First-principles data

an extra Na atom in amorphous Zr41Si11N48, relaxed from the largest voids, mean over sites by PBEsol on r2SCAN geometries (remark: the same calculation in r2SCAN missed its lab check; a learned potential made the glass; other atoms move most in some hops; single hops understate the barrier to diffusion) → barrier of the easiest single hop 1.59 eV, solution energy at the easiest hop's saddle (against bulk Na) 1.79 eV
tetragonal SrTiO₃ [I4/mcm, No. 140], vanadium on the Ti site, total spin moment of 0 μB in the +1 charge state and 1 μB in the 0 charge state by DD-r2SCAN (remark: depends on the cell's size; may include a distortion of the host itself; such values missed their lab check) → vertical emission energy if radiative (electron capture at charge +1) 0.50 eV, vertical photoionization energy (electron release from charge 0) 2.80 eV, vertical emission energy if radiative (hole capture at charge 0) 0.95 eV, vertical photoionization energy (hole release from charge +1) 3.25 eV
4-atom Ru cluster on α-SiO₂(101) (cristobalite) with a surface Cl density of 4.9 nm⁻², lowest-energy 2D structure, lying flat by r2SCAN+rVV10 (remark: the flat form may be barely stable, or a saddle; the flat form isn't level) → shortest Ru-Ru distance within the cluster 2.22 Å, shortest distance to a surface Cl atom 2.47 Å, net Bader charge on the cluster 0.07 e, net Hirshfeld spin moment on the cluster 0.0 μB, adhesion energy against the free cluster frozen in this shape (positive if bound) 1.21 eV
decomposition of surface-bound CH₃OH to surface-bound CH₂OH and H on Ru(0001) with 5.9 coadsorbed O atoms per nm², 1.02 nm² surface supercell by harmonic transition-state theory on RPBE//rev-vdW-DF2 (remark: the barrier may be too high, as the path starts above the reactants' lowest state) → log10 of the forward rate constant in s⁻¹ (200 °C) 0.8, log10 of the forward rate constant in s⁻¹ (300 °C) 2.8, log10 of the forward rate constant in s⁻¹ (400 °C) 4.2, log10 of the backward rate constant in s⁻¹ (300 °C, per site at unit coverages) 8.7
rhombohedral BaTiO3 [R3m], interstitial N by DD-RSH-CAM (remark: a lower state may be missing; this method missed its lab check) → transition level above valence band (+3/+2) 2.02 eV, transition level below conduction band (+3/+2) 3.17 eV, transition level above valence band (0/-1) 3.49 eV, transition level below conduction band (0/-1) 1.71 eV
rutile TiO₂ [P4₂/mnm, No. 136], Hg on the Ti site, charge -1, spin 1/2, about Ci symmetry, nucleus: O with 3 Ti at 1.95 to 1.96 Å, 4.55 Å from the atom with the most spin, mean of 2 alike by r2SCAN on HSE06 geometries (remark: this charge is never the stable one) → quadrupole coupling eQVzz/h of ¹⁷O 1.21 MHz, net spin on the atom (in its Voronoi cell) 0.005 electrons
wurtzite AlN [P63mc], Ge on Al's site next to Li on Al's site, in its lowest form at each charge by HSE06 (remark: not checked against measurements) → lowest principal value of the elastic dipole (positive if it expands the crystal) (charge 0) 2.4 eV, middle principal value of the elastic dipole (positive if it expands the crystal) (charge 0) 6.1 eV, highest principal value of the elastic dipole (positive if it expands the crystal) (charge 0) 6.3 eV
isolated slab with 4 metal-atom layers built from bulk ferroelectric Pca21 HfO₂ in the (010) orientation, polar c axis, 2 O replaced with F (2 F per O) on each face of a 26 Å² surface cell by r2SCAN+rVV10 (remark: not checked against measurements; it may have no barrier to the lower form; only metastable) → energy relative to the bulk monoclinic (P21/c) phase and free HF and H2O at 0 K -337.9 meV per cation, energy above the lowest structure found for this film 161 meV per cation